DFT results

## zirconium nitride (Fm3̄m, no. 225), in biaxial tension in (100), equal strains in the plane, free along its normal
RPBE results
remark: past the first instability in r2SCAN
average biaxial true stress at 10% equibiaxial strain: 29.0 GPa
average biaxial true stress at 12% equibiaxial strain: 30.2 GPa
average biaxial true stress at 14% equibiaxial strain: 30.3 GPa
average biaxial true stress at 16% equibiaxial strain: 30.1 GPa
average biaxial true stress at 18% equibiaxial strain: 29.5 GPa

## indium arsenide (F4̄3m, no. 216), in biaxial tension in (111), equal strains in the plane, free along its normal
r²SCAN results
average biaxial true stress at 0.8% equibiaxial strain: 0.95 GPa
average biaxial true stress at 2% equibiaxial strain: 2.27 GPa
average biaxial true stress at 4% equibiaxial strain: 4.22 GPa
average biaxial true stress at 6% equibiaxial strain: 5.82 GPa
average biaxial true stress at 8% equibiaxial strain: 7.10 GPa
average biaxial true stress at 10% equibiaxial strain: 8.11 GPa

## GeTe (R3m), polar rhombohedral structure, in biaxial tension in (0001), equal strains in the plane, free along its normal
GGA-PBEsol results
remark: past the first instability in r2SCAN
average biaxial true stress at 4% equibiaxial strain: 3.53 GPa
average biaxial true stress at 6% equibiaxial strain: 4.91 GPa
average biaxial true stress at 7% equibiaxial strain: 5.39 GPa
average biaxial true stress at 7.5% equibiaxial strain: 5.41 GPa
average biaxial true stress at 8% equibiaxial strain: 5.54 GPa
average biaxial true stress at 10% equibiaxial strain: 5.98 GPa

## CdTe (F-43m), in biaxial tension in (100), equal strains in the plane, free along its normal
r²SCAN results
average biaxial true stress at 0.8% equibiaxial strain: 0.31 GPa
average biaxial true stress at 2% equibiaxial strain: 0.76 GPa
average biaxial true stress at 4% equibiaxial strain: 1.41 GPa
average biaxial true stress at 6% equibiaxial strain: 1.99 GPa
average biaxial true stress at 8% equibiaxial strain: 2.51 GPa
average biaxial true stress at 10% equibiaxial strain: 2.98 GPa

## gallium antimonide (F4̄3m, no. 216), in biaxial tension in (110), equal strains in the plane, free along its normal
r²SCAN results
average biaxial true stress at 12% equibiaxial strain: 8.49 GPa
average biaxial true stress at 14% equibiaxial strain: 8.91 GPa
average biaxial true stress at 16% equibiaxial strain: 9.12 GPa
average biaxial true stress at 18% equibiaxial strain: 9.08 GPa

## zinc oxide (P6₃mc, no. 186), wurtzite structure, in biaxial tension in (11-20), equal strains in the plane, free along its normal
GGA-PBEsol results
average biaxial true stress at 0.8% equibiaxial strain: 1.49 GPa
average biaxial true stress at 2% equibiaxial strain: 3.92 GPa
average biaxial true stress at 4% equibiaxial strain: 8.15 GPa
average biaxial true stress at 6% equibiaxial strain: 12.4 GPa
average biaxial true stress at 8% equibiaxial strain: 16.4 GPa
average biaxial true stress at 10% equibiaxial strain: 20.0 GPa